Computed values

Ti2Fe2Rh2GaAl in P-4m2 by r2SCAN+rVV10 (remark: doubtful: the gap is so narrow that the bands may be inverted) -> harmonic mean of the directional hole effective masses 0.203 m₀
CaCuO2 in Cmmm, +1% uniaxial strain along [001] by DFT-r2SCAN -> theoretical E_gap 0.00 eV; vs measured: unstrained CaCuO2 (P4/mmm): band gap = 1.5 eV
TlPrS2 in R-3m, at the lattice parameters of KPrS2 by TM -> total magnetic moment per atom 0.50 μ_B/atom
Mn5Pd in P-62m by DFT-r2SCAN -> ρ_calc 9.484 g/cm3, mean nearest-neighbour distance 2.460 Å, lattice parameter a 4.401 Å, unit cell dimension c 3.977 Å, ⟨d⟩ from the Pd site to its 12 NNs 2.531 Å
Hg8S6TeSe in Pm by TASK -> median ħω of optical transitions 4.031 eV
Co3Cu3Sb2 in Amm2 by DFT-PBEsol (remark: doubtful) -> total magnetic moment per atom 0.29 μ_B/atom
tetragonal yttrium niobate in I4_1/a by DFT-HSE06 -> E_f -3.37 eV per atom
Tl4SnSe8 in R3m by PET-MAD-S 1.6 (machine-learned potential) -> mean atomic volume 29.0 Å³/atom
Pb2Se3 in R-3c by rev-vdW-DF2 -> mean atomic volume 31.2 Å³/atom
MgCdZn2Te4 in I-4m2 by DFT-r2SCAN -> lattice parameter a 5.911 Å, unit cell dimension c 11.70 Å, ρ_calc 6.319 g/cm3, mean nearest-neighbour distance 2.850 Å
Sn2MnSe3S3 in Cm, +0.5% biaxial strain in the (001) plane by DFT-HSE06 -> total magnetic moment per atom 0.33 μ_B/atom
Ti3Cr2C2N3 in I4mm by DFT-PBEsol -> mean atomic volume 9.1 Å³/atom